Formula	System	Theory	Remark	Mixing energy relative to 0.937 rock-salt BaO + 0.063 rock-salt MgO [meV per formula unit]
rocksalt BaO with 1 Ba replaced by Mg in a supercell of 16 formula units	at zero stress	GGA-PBEsol	not checked against measurements	90.4